MeCp adsorbed on Rh(111) by RPBE//rev-vdW-DF2 (remark: the same calculation in rev-vdW-DF2 missed its lab check) => formation energy referenced to gas-phase CH4 and H2 6.35 eV
SiFCH3 on Si/Ti-terminated Ti5Si3(0001) by RPBE//rev-vdW-DF2 (remark: the same calculation in rev-vdW-DF2 missed its lab check; its magnetic state may differ from rev-vdW-DF2's; the program warned about an electronic state) => E_f (vs. CH4(g), SiH4(g), HF(g), H2(g)) -1.30 eV